## ZrSe2S [P2_1/m]
r2SCAN+rVV10 results
m_h* (DOS): 3.8 m_e
N_v at 300 K: 1.9e+20 cm^-3
energy offset between the first and second valence bands: 0.01 eV

## ScSAt [Pmmn]
r2SCAN+rVV10 results
m_h* (DOS): 0.56 m_e
N_v at 300 K: 1.1e+19 cm^-3
energy offset between the first and second valence bands: 0.48 eV

## Cd2CaBr6 [C2/m]
r2SCAN+rVV10 results
m_h* (DOS): 6.7 m_e
N_v at 300 K: 4.4e+20 cm^-3
energy offset between the first and second valence bands: 0.00 eV

## Tl3SCl [C2/m]
r2SCAN+rVV10 results
m_h* (DOS): 0.77 m_e
N_v at 300 K: 1.7e+19 cm^-3
energy offset between the first and second valence bands: 0.79 eV

## AgAsS2 [P21/c]
r2SCAN+rVV10 results
m_h* (DOS): 1.2 m_e
N_v at 300 K: 3.2e+19 cm^-3
energy offset between the first and second valence bands: 0.45 eV

## HgCa2Br6 [C2/m]
r2SCAN+rVV10 results
m_h* (DOS): 6.4 m_e
N_v at 300 K: 4e+20 cm^-3
energy offset between the first and second valence bands: 0.00 eV

## C4H5AgN4O3 [P2_1]
r2SCAN+rVV10 results
m_h* (DOS): 3.7 m_e
N_v at 300 K: 1.8e+20 cm^-3
energy offset between the first and second valence bands: 0.00 eV

## TlGeSbO4 [P2_1/m]
r2SCAN+rVV10 results
m_h* (DOS): 5.6 m_e
N_v at 300 K: 3.3e+20 cm^-3
energy offset between the first and second valence bands: 0.00 eV